Crystal & Space group & System & Theory & Largest persistent d-electron local moment in the paramagnet [μ_B] & Largest equal-time local magnetic moment of any d shell [μ_B] & QP mass enhancement \\
\hline
W-Co compound WCo & R-3m & (11-20) surface, thickness t = 6.7 Å & PBEsol+DMFT & 0.511 & 1.546 & 1.631 \\